When the gas-phase dissociative electron attachment e⁻ + AlMe(OMe)2 → Al(OMe)2⁻ + CH3 is calculated with r2SCAN-D4//ωB97X-D3(BJ) (remark: not checked against measurements), the 0 K thermochemical threshold energy is 1.99 eV. When the gas-phase dissociative electron attachment e⁻ + Ta(tBu)F4 → Ta(tBu)F3 + F⁻ is calculated with ωB97M-V//ωB97X-D3(BJ) (remark: not checked against measurements), the 0 K thermochemical threshold energy is 2.73 eV. When the H⁺ + NCO⁻ ion-pair channel of gas-phase HNCO under electron impact (parent molecule: isocyanic acid) is calculated with PBE0-D3(BJ)//ωB97X-D3(BJ) (remark: not checked against measurements), the 0 K thermochemical threshold energy is 14.88 eV. When the gas-phase dissociative electron attachment e⁻ + TiCpH3 → TiH3⁻ + Cp is calculated with ωB97M-V//ωB97X-D3(BJ) (remark: not checked against measurements; unsure, as CCSD(T) disagrees), the 0 K thermochemical threshold energy is 2.59 eV. When the dissociative attachment process e + ReO(NH₂) → O⁻ + Re(NH₂) in the gas phase is calculated with B2GP-PLYP-D3(BJ)//ωB97X-D3(BJ) (remark: not checked against measurements), the 0 K thermochemical threshold energy is 5.59 eV. We ran PBE0-D3(BJ)//ωB97X-D3(BJ) on the electron-induced heterolytic cleavage CClBr₃ → CClBr₂⁺ + Br⁻ in the gas phase (remark: not checked against measurements) and found that its 0 K thermochemical threshold energy is 6.79 eV. When the gas-phase ion-pair formation e⁻ + PCl2(OEt) → PCl2⁻ + OEt⁺ (rearranged) + e⁻ is calculated with B2GP-PLYP-D3(BJ)//ωB97X-D3(BJ) (remark: not checked against measurements), the 0 K thermochemical threshold energy is 8.49 eV. We ran r2SCAN-D4//ωB97X-D3(BJ) on the gas-phase dissociative ionization e⁻ + AlMe2(CH2Ph) → AlMe2 + CH2Ph⁺ + 2 e⁻ (remark: not checked against measurements) and found that its 0 K thermochemical threshold energy is 10.12 eV. We ran PBE0-D3(BJ)//ωB97X-D3(BJ) on the gas-phase dissociative electron attachment e⁻ + SeHEt → SeH + C2H5⁻ (remark: not checked against measurements) and found that its 0 K thermochemical threshold energy is 2.97 eV. We ran B2GP-PLYP-D3(BJ)//ωB97X-D3(BJ) on the gas-phase dissociative electron attachment e⁻ + GeCl4(NMe3) → GeCl3(NMe3)⁻ (as loosely held pieces) + Cl (remark: not checked against measurements) and found that its 0 K thermochemical threshold energy is 0.03 eV. When the gas-phase dissociative electron attachment e⁻ + Se(OH)(OMe) → Se(OMe)⁻ + OH is calculated with PBE0-D3(BJ)//ωB97X-D3(BJ) (remark: not checked against measurements), the 0 K thermochemical threshold energy is 1.03 eV. When the gas-phase ion-pair formation e⁻ + GeMe3(OCH2CF3) → GeMe3⁺ + OCH2CF3⁻ + e⁻ is calculated with B2GP-PLYP-D3(BJ)//ωB97X-D3(BJ) (remark: not checked against measurements), the 0 K thermochemical threshold energy is 8.01 eV. We ran PBE0-D3(BJ)//ωB97X-D3(BJ) on the gas-phase dissociative electron attachment e⁻ + AlMe(acac) → Al(acac) + CH3⁻ (acac: acetylacetonato) (remark: not checked against measurements) and found that its 0 K thermochemical threshold energy is 2.07 eV. We ran r2SCAN-D4//ωB97X-D3(BJ) on the gas-phase ion-pair formation e⁻ + La(vinyl)Cl2 → La(vinyl)Cl⁺ + Cl⁻ + e⁻ (remark: not checked against measurements) and found that its 0 K thermochemical threshold energy is 7.11 eV. When the gas-phase dissociative ionization e⁻ + TaHF3 → TaF3⁺ + H + 2 e⁻ is calculated with CCSD(T)//ωB97X-D3(BJ) (remark: not checked against measurements), the 0 K thermochemical threshold energy is 10.78 eV. We ran r2SCAN-D4//ωB97X-D3(BJ) on the gas-phase dissociative ionization e⁻ + RhCp(CO) → Rh(CO)⁺ + Cp + 2 e⁻ (remark: not checked against measurements; a ground state's spin is unsure) and found that its 0 K thermochemical threshold energy is 10.97 eV. We ran r2SCAN-D4//ωB97X-D3(BJ) on the gas-phase dissociative electron attachment e⁻ + WF4Cl2 → WF3Cl2⁻ + F (remark: not checked against measurements) and found that its 0 K thermochemical threshold energy is 2.11 eV. We ran PBE0-D3(BJ)//ωB97X-D3(BJ) on the gas-phase dissociative ionization e⁻ + Rh(EtCp)(C2H4) → Rh(EtCp) + C2H4⁺ + 2 e⁻ (remark: not checked against measurements) and found that its 0 K thermochemical threshold energy is 12.16 eV. When the dissociative attachment process e + HfH₂Cl → Cl⁻ + HfH₂ in the gas phase is calculated with CCSD(T)//ωB97X-D3(BJ) (remark: not checked against measurements), the 0 K thermochemical threshold energy is 1.86 eV. When the gas-phase dissociative ionization e⁻ + Fe(acac)2 → Fe(acac) + acac⁺ (rearranged) + 2 e⁻ (acac: acetylacetonato) is calculated with PBE0-D3(BJ)//ωB97X-D3(BJ) (remark: not checked against measurements; a ground state's spin is unsure), the 0 K thermochemical threshold energy is 13.16 eV. We ran CCSD(T)//ωB97X-D3(BJ) on the gas-phase ion-pair formation e⁻ + SiF(OH)3 → SiF(OH)2⁺ + OH⁻ + e⁻ (remark: not checked against measurements) and found that its 0 K thermochemical threshold energy is 11.58 eV. When the gas-phase dissociative electron attachment e⁻ + Ti(CH2SiMe3)Cl3 → TiCl3⁻ + CH2SiMe3 is calculated with ωB97M-V//ωB97X-D3(BJ) (remark: not checked against measurements), the 0 K thermochemical threshold energy is 0.09 eV. We ran B2GP-PLYP-D3(BJ)//ωB97X-D3(BJ) on the gas-phase ion-pair formation e⁻ + CH2C≡CH → CH2C⁺ + CH⁻ + e⁻ (parent molecule: propargyl radical) (remark: not checked against measurements) and found that its 0 K thermochemical threshold energy is 16.89 eV. When the gas-phase ion-pair formation e⁻ + GaCl(NMe2)2 → GaCl(NMe2)⁻ + NMe2⁺ + e⁻ is calculated with ωB97M-V//ωB97X-D3(BJ) (remark: not checked against measurements; a ground state's spin is unsure; the ion is taken intact, though it has a lower isomer), the 0 K thermochemical threshold energy is 9.51 eV. We ran PBE0-D3(BJ)//ωB97X-D3(BJ) on the gas-phase dissociative ionization e⁻ + InMe(OMe)2 → In(OMe)2⁺ + CH3 + 2 e⁻ (remark: not checked against measurements) and found that its 0 K thermochemical threshold energy is 9.93 eV. We ran CCSD(T)//ωB97X-D3(BJ) on the gas-phase dissociative ionization e⁻ + aniline → C6H6N⁺ (SMILES [NH]c1ccccc1) + H + 2 e⁻ and found that its 0 K thermochemical threshold energy is 11.84 eV. When the electron-induced heterolytic cleavage GeHI → GeI⁺ + H⁻ in the gas phase is calculated with B2GP-PLYP-D3(BJ)//ωB97X-D3(BJ) (remark: not checked against measurements), the 0 K thermochemical threshold energy is 9.29 eV. When the gas-phase dissociative ionization e⁻ + MgH(vinyl) → Mg(vinyl) + H⁺ + 2 e⁻ is calculated with r2SCAN-D4//ωB97X-D3(BJ) (remark: not checked against measurements), the 0 K thermochemical threshold energy is 16.44 eV. We ran ωB97M-V//ωB97X-D3(BJ) on the gas-phase dissociative electron attachment e⁻ + [AlMe2(OiPr)]2 → AlMe2(OiPr)⁻ + AlMe2(OiPr) (remark: not checked against measurements) and found that its 0 K thermochemical threshold energy is 2.79 eV. We ran CCSD(T)//ωB97X-D3(BJ) on the OH⁻ + InH fragmentation channel in DEA to gaseous InH(OH) (remark: not checked against measurements) and found that its 0 K thermochemical threshold energy is 0.62 eV. We ran PBE0-D3(BJ)//ωB97X-D3(BJ) on dissociative ionization of gaseous SbOBr₃ by electron impact to give rearranged SbOBr₂⁺, neutral Br and 2 outgoing electrons (remark: not checked against measurements) and found that its 0 K thermochemical threshold energy is 10.94 eV. We ran B2GP-PLYP-D3(BJ)//ωB97X-D3(BJ) on the gas-phase dissociative ionization e⁻ + SiHMeCl2 → SiMeCl2⁺ + H + 2 e⁻ (remark: not checked against measurements) and found that its 0 K thermochemical threshold energy is 11.06 eV.